First-principles data

At the DD-PBE0 level, interstitial Cl in a-InGaZnO$_4$ cooled at a rate of 270 K ps⁻¹ (mean over sites, Fermi level at the conduction band minimum, against ½Cl2) (remark: a learned potential made the glass; not checked against measurements) shows a formation energy (charge -1) of -1.52 eV.

According to r2SCAN+rVV10, TaCl$_5$-adsorbed α-quartz SiO$_2$ (0001) surface, 9.7 geminal silanol groups/nm² (coverage 0.70 per nm², intact) has a net Bader charge on the adsorbate of -0.04 e and a vacuum level shift on adsorption of 0.22 eV.